- Sc2Pt3Zn2 (C2/m): r²SCAN unscreened Drude ħω_p 4.36 eV, minimum principal-axis bare plasma energy ħω_p,min 3.66 eV, first (lowest) plasmon energy 11.67 eV, −Re(ε)/Im(ε) at a wavelength of 633 nm 0.18, solar absorptance of an opaque sample 43 %, daylight transmittance of a 10 nm film 29 %
- Pt3Ca2Si (R-3m): r²SCAN unscreened Drude ħω_p 4.95 eV, minimum principal-axis bare plasma energy ħω_p,min 4.03 eV, first (lowest) plasmon energy 12.89 eV, −Re(ε)/Im(ε) at a wavelength of 633 nm 0.54, solar absorptance of an opaque sample 35 %, daylight transmittance of a 10 nm film 30 %
- CoRu3 (P-6m2): r²SCAN unscreened Drude ħω_p 7.14 eV, minimum principal-axis bare plasma energy ħω_p,min 6.71 eV, first (lowest) plasmon energy 10.61 eV, −Re(ε)/Im(ε) at a wavelength of 633 nm 0.16, solar absorptance of an opaque sample 28 %, daylight transmittance of a 10 nm film 6 %
- fcc Au: r²SCAN unscreened Drude ħω_p 9.14 eV, onset of interband transitions 2.05 eV, −Re(ε)/Im(ε) at a wavelength of 633 nm 7.0, solar absorptance of an opaque sample 20 %, daylight transmittance of a 10 nm film 59 %, average interband ε₂ between 800 and 2500 nm 0.00 [measured: plasma energy 9.03 eV]
- Ni9Ge2S2 (I-4m2): r²SCAN unscreened Drude ħω_p 2.72 eV, minimum principal-axis bare plasma energy ħω_p,min 1.45 eV, first (lowest) plasmon energy 19.45 eV, −Re(ε)/Im(ε) at a wavelength of 633 nm 0.56, solar absorptance of an opaque sample 36 %, daylight transmittance of a 10 nm film 26 %
- NiMn2N (P6_3/mmc): r²SCAN unscreened Drude ħω_p 3.21 eV, first (lowest) plasmon energy 10.62 eV, −Re(ε)/Im(ε) at a wavelength of 633 nm 0.11, solar absorptance of an opaque sample 42 %, daylight transmittance of a 10 nm film 25 %, average interband ε₂ between 800 and 2500 nm 41
- CrTiB (C2/m): r²SCAN unscreened Drude ħω_p 3.76 eV, minimum principal-axis bare plasma energy ħω_p,min 3.47 eV, first (lowest) plasmon energy 21.93 eV, solar absorptance of an opaque sample 44 %, daylight transmittance of a 10 nm film 18 %, width of the photon-energy range with hyperbolic dispersion 0.00 eV
- Zr5Sn3O (P63/mcm): r²SCAN unscreened Drude ħω_p 2.84 eV, minimum principal-axis bare plasma energy ħω_p,min 2.19 eV, first (lowest) plasmon energy 16.17 eV, solar absorptance of an opaque sample 49 %, daylight transmittance of a 10 nm film 25 %, width of the photon-energy range with hyperbolic dispersion 0.00 eV
- Ir6WNb (P-6m2): r²SCAN unscreened Drude ħω_p 4.81 eV, minimum principal-axis bare plasma energy ħω_p,min 4.45 eV, first (lowest) plasmon energy 13.62 eV, solar absorptance of an opaque sample 41 %, daylight transmittance of a 10 nm film 11 %, width of the photon-energy range with hyperbolic dispersion 0.00 eV
- GaAuYLa (F-43m): r²SCAN unscreened Drude ħω_p 3.25 eV, first (lowest) plasmon energy 12.20 eV, solar absorptance of an opaque sample 41 %, daylight transmittance of a 10 nm film 24 %, average interband ε₂ between 800 and 2500 nm 39
- La4SiPS2 (P2/m): r2SCAN+rVV10 unscreened Drude ħω_p 3.30 eV, first (lowest) plasmon energy 11.87 eV, solar absorptance of an opaque sample 66 %, daylight transmittance of a 10 nm film 56 %, width of the photon-energy range with hyperbolic dispersion 0.00 eV, average interband ε₂ between 800 and 2500 nm 4.8
- PdCeKSe3 (P2_1/m): r2SCAN+rVV10 unscreened Drude ħω_p 1.36 eV, minimum principal-axis bare plasma energy ħω_p,min 0.18 eV, first (lowest) plasmon energy 12.59 eV, onset of interband transitions 0.31 eV, solar absorptance of an opaque sample 73 %, daylight transmittance of a 10 nm film 57 %
- Ba2Rh2Ir3B4 (Fmmm): r²SCAN unscreened Drude ħω_p 3.18 eV, minimum principal-axis bare plasma energy ħω_p,min 2.73 eV, first (lowest) plasmon energy 12.79 eV, solar absorptance of an opaque sample 51 %, daylight transmittance of a 10 nm film 30 %, width of the photon-energy range with hyperbolic dispersion 0.00 eV
- YBaSi4 (Pbam): r²SCAN unscreened Drude ħω_p 2.44 eV, minimum principal-axis bare plasma energy ħω_p,min 2.25 eV, first (lowest) plasmon energy 13.08 eV, −Re(ε)/Im(ε) at a wavelength of 633 nm 0.30, solar absorptance of an opaque sample 41 %, daylight transmittance of a 10 nm film 33 %
- CaPd2Al5 (Immm): r²SCAN unscreened Drude ħω_p 5.30 eV, minimum principal-axis bare plasma energy ħω_p,min 4.93 eV, first (lowest) plasmon energy 14.47 eV, −Re(ε)/Im(ε) at a wavelength of 633 nm 0.30, solar absorptance of an opaque sample 36 %, daylight transmittance of a 10 nm film 24 %
- Al2GaZnSr (I4mm): r²SCAN unscreened Drude ħω_p 4.82 eV, minimum principal-axis bare plasma energy ħω_p,min 2.54 eV, first (lowest) plasmon energy 12.89 eV, solar absorptance of an opaque sample 43 %, daylight transmittance of a 10 nm film 14 %, width of the photon-energy range with hyperbolic dispersion 0.28 eV